- Mo6AlPt [Pm-3, #200]: GGA-PBEsol cell volume per atom 15 A^3/atom
- ZnSnBr6, sheet, +1% biaxial strain in its plane: GGA-PBEsol VBM depth below vacuum 7.1 eV
- Al3B5As8 [Pm]: GGA-PBEsol lattice parameter a 6.201 Å, b 3.293 Å, c lattice constant 12.80 Å, ρ_calc 4.685 g/cm³, avg. NN distance r_NN 2.078 Å, β angle of the conventional unit cell 95.50 deg
- rhombohedral molybdenum disulphide: HSE06@PBE calculated E_gap 1.2 eV
- Pb2ZrNbO6 [P4mm], +2.4% biaxial strain in the (001) plane: SevenNet-l3i5 (machine-learned potential) energy difference ΔE with respect to the unstrained lattice 11.62 meV/atom, ⟨σ_∥⟩ (tension positive) 5.286 GPa
- CuMnO2 [P-1, #2]: r²SCAN calculated E_gap 0.9 eV
- Ag2ZnSnH8 [P3m1]: PET-MAD-S 1.6 (machine-learned potential) lowest q = 0 optical phonon frequency ν_opt (minus sign if imaginary) -1018 1/cm
- KFeTi2O6 [P4/mmm, #123]: GGA-PBE magnetic moment 0.5 μB/atom
- ordered AlP0.75As0.25 [Pmm2, #25]: LDA total (electronic + ionic) dielectric constant 11
- K2TaNbSe6 [P4/mmm, #123]: LDA formation energy -0.8 eV per atom
- ordered Ge0.75Sn0.25 [P-3m1, #164], biaxially strained by +1.6% in the (0001) plane, cell otherwise fixed: GGA-PBEsol avg. NN distance r_NN 2.520 Å, shortest bond length from Sn to its first coordination sphere 2.618 Å, d_max from Sn to its first coordination shell 2.828 Å
- HfZrO4 [Pc]: HSE06@PBE calculated lowest direct bandgap 6.193 eV
- cubic zirconium oxysulfide: GGA-PBE calculated lowest direct bandgap 3.104 eV
- In3Ga5Te3Se5 [P3m1, #156], biaxially strained by -0.8% in the (11-20) plane: PBE+D3(BJ) cell volume per atom 28 A^3/atom
- Co6ZrSiGe5 [P6mm, #183]: GGA-PBEsol lattice parameter a 4.964 Å, c lattice constant 7.674 Å, ρ_calc 8.478 g/cm³, avg. NN distance r_NN 2.414 Å, shortest bond length from Ge to its first coordination sphere 2.387 Å, d_max from Ge to its first coordination shell 2.638 Å
- bcc iron [Im-3m, #229]: MS2 magnetic moment 2.1 μB/atom [observed: saturation moment per atom = 2.2 μB (bcc)]
- InAu7O4 [C2/m, #12], biaxially strained by +3% in the (100) plane, cell otherwise fixed: HSE06@PBE calculated E_gap 1.4 eV
- BiSbN2Cl2 [Cmmm, #65]: RPBE formation energy 0.4 eV per atom
- ordered PbS0.6Te0.4 [I4/mmm, #139]: LDA formation energy -0.5 eV per atom
- ordered In0.5Ga0.5P [P3m1, #156], biaxially strained by +4.5% in the (0001) plane: GGA-PBE lattice parameter a 4.224 Å, c lattice constant 13.12 Å, ρ_calc 4.039 g/cm³, avg. NN distance r_NN 2.487 Å, shortest bond length from In to its first coordination sphere 2.579 Å, d_max from In to its first coordination shell 2.591 Å
- BaSrRu2O6 [Amm2, #38], biaxially strained by -0.5% in the (010) plane: GGA-PBEsol cell volume per atom 12 A^3/atom
- As [Pm-3m]: r²SCAN ρ_calc 6.277 g/cm³, avg. NN distance r_NN 2.706 Å, lattice parameter a 2.706 Å, average nearest-neighbor distance at the 6-coordinate As site 2.706 Å [observed: As (gray, R-3m): density = 5.78 g/cm³ (298 K)]
- Cu2RhCoAl4 [P4/mmm, #123]: SevenNet-l3i5 (machine-learned potential) lowest q = 0 optical phonon frequency ν_opt (minus sign if imaginary) 18.30 1/cm
- high tridymite (silica), under an applied pressure of 6 GPa: r²SCAN lattice parameter a 5.174 Å, c lattice constant 8.440 Å, ρ_calc 2.039 g/cm³, avg. NN distance r_NN 1.584 Å, shortest bond length from O to its first coordination sphere 1.584 Å, d_max from O to its first coordination shell 1.584 Å [observed: SiO2 (high tridymite, P63/mmc) at ambient pressure: a = 5.03, c = 8.22 Å (above 200 C), density = 2.2 g/cm³ (high-temperature form)]